Calculated properties

* AcRhPuO6 (actinium rhodium plutonium oxide) (space group P312, #149): DFT-r2SCAN ab-plane hole mass 4.1 m0, hole effective mass along c 8.2 m0
* Rb5SrNbP4 (rubidium strontium niobium phosphide) (space group Cc, #9): r2SCAN+rVV10 effective hole mass 14° away from the [10−1] direction 2.5 m0, hole effective mass along [010] 4.5 m0, m_h* (22° from c*) 5.0 m0
* Na3PuV2Se6 (sodium plutonium vanadium selenide) (space group C2/m, #12): DFT-r2SCAN hole effective mass along [010] 2.7 m0, m_h* (14° from a*) 3.3 m0, hole effective mass at 14 degrees from the crystallographic c direction 9.2 m0
* BiInO3 (space group Pcca): DFT-r2SCAN hole effective mass along a 1.4 m0, hole effective mass along [010] 2.2 m0, hole effective mass along c 5.5 m0
* C6H6LiNO4 (space group P21/c): r2SCAN+rVV10 hole effective mass along a 2.7 m0, hole effective mass along [010] 13 m0, hole effective mass along c 17 m0
* Cs4Ga2Se5 (cesium gallium selenide) (space group P-1, #2): r2SCAN+rVV10 effective hole mass 5° away from the [1−10] direction 5.0 m0, hole effective mass at 18 degrees from the crystallographic c direction 13 m0, effective hole mass 19° away from the [11−1] direction 28 m0
* LiErS2 (lithium erbium sulfide) (space group R-3m, #166): DFT-r2SCAN ab-plane hole mass 2.1 m0, hole effective mass along c 0.45 m0
* Li3Bi2ScS6 (space group C2/m): DFT-r2SCAN hole eff. mass (9° from a) 0.19 m0, m_h* (9° from c*) 0.89 m0, hole effective mass along [010] 1.1 m0
* CaScInCl6 (space group P-31c): r2SCAN+rVV10 ab-plane hole mass 1.0 m0, hole effective mass along c 0.81 m0
* Zn2(O2)F4 (space group Cm, #8): r2SCAN+rVV10 hole effective mass along a 4.1 m0, hole effective mass along [010] 12 m0
* K2Pb2TeS2 (space group C2/m, #12): r2SCAN+rVV10 hole effective mass along [010] 0.31 m0, effective hole mass 25° away from the [101] direction 4.1 m0, effective hole mass 6° away from the [10−1] direction 23 m0
* pyroxene SrCoGe2O6: r2SCAN+U hole effective mass along c 15 m0, hole effective mass along [010] 32 m0